Calculated properties

1. tetragonal Al4Co5Cr in No. 123, (1 1 0) facet, 4.0 Å thick: GGA-PBEsol calculated electronic band gap 0.00 eV
2. triclinic H4Mn2P2SO9 in No. 1, two solute atoms far from each other: GGA-PBEsol (remark: not the ground state) length of lattice vector a 7.018 angstrom, b 7.676 angstrom, c-axis lattice parameter 8.132 angstrom, minimum distance between the two sulfur atoms 4.086 angstrom
3. Co2Pd2Ni3 in Imm2, (010) surface, 8.8 Å film: GGA-PBEsol E_vac − E_F 4.92 eV
4. tetragonal In2Au2Ca in No. 139, (1 0 0) facet, 8.6 Å thick: HSE E_vac − E_F 3.87 eV
5. tetragonal AgTi2 in No. 139: SCAN+rVV10 electronic density of states near the Fermi level (within about 0.4 eV) 0.726 states/eV per atom
6. tetragonal Pb2RbBr5 in No. 140, neutral F in an interstitial position (F_{i}), 32-atom host supercell, chemical potentials taken from the elemental phases: HSE (remark: doubtful: it includes the strain energy of another functional's geometry) ΔE_f -0.27 eV
7. Nb4NiInC2 in P-6m2, Co substituting for Ni, 1 in 4: r²SCAN length of lattice vector a 3.139 angstrom, c-axis lattice parameter 13.61 angstrom, average bond length at the dopant site (6 nearest neighbors) 2.603 angstrom, relative change in volume per atom -0.278 %
8. orthorhombic Al2Ga2PAs3 in No. 25, neutral vacancy on the Ga sublattice (V_{Ga}) (next to 2 As and 2 P), 32-atom host supercell, chemical potentials taken from the elemental phases: r²SCAN ΔE_f 4.41 eV
9. tetragonal Al3Au4Sr2Ge in No. 115, Ga atom occupying a Ge lattice site (Ga_{Ge}), 1 of 4 replaced: r²SCAN substitution energy -0.45 eV
10. cubic InRhFeHf in No. 216, neutral Hf-on-In antisite defect (Hf_{In}), 32-atom host supercell, chemical potentials taken from the elemental phases: GGA-PBEsol ΔE_f -0.57 eV
11. hexagonal Al5Co2 in No. 194: LDA (remark: doubtful: it includes the strain energy of another functional's geometry) formation enthalpy -0.52 eV atom⁻¹; vs expt.: formation enthalpy -294 kJ/mol (ε)
12. trigonal SnAgFrF6 in No. 149: GGA-PBEsol cell volume per atom 22.2 Å³ per atom
13. rhombohedral Al4Pd3Ir in No. 146: optB88-vdW electronic density of states near the Fermi level (within about 0.4 eV) 0.382 states/eV per atom
14. tavorite LiFeSO4F in P-1, neutral Li vacancy, 32-atom cell, from the pure elements: r²SCAN ΔE_f 2.68 eV
15. trigonal AlGa7Te4Se4 in No. 156: HSE06+D3(BJ) calculated widest gap in the density of states around E_F 0.926 eV, calculated E_LUMO − E_HOMO 0.926 eV
16. SnHf2Se6, atomically thin sheet: LDA E_vac − E_CBM 6.03 eV